Simulation summary

Formula	Symmetry	Case	Method	Remark	Specific surface energy [J/m2]
tetragonal BiSnInMg(110)	#99	thickness t = 9.7 Å	PBEsol	-	0.44
rhombohedral GaIn<sub>3</sub>P<sub>2</sub>Sb<sub>2</sub>(11-20)	#160	thickness t = 4.3 Å	PBEsol	-	0.44
hexagonal ZrY<sub>2</sub>Mg<sub>6</sub>(11-20)	#191	thickness t = 8.9 Å	LDA	doubtful: it includes the strain energy of another functional's geometry	1.01
rhombohedral Al<sub>2</sub>HfSc<sub>4</sub>(10-11)	#166	thickness t = 8.2 Å	MS0	doubtful: it includes the strain energy of another functional's geometry	1.49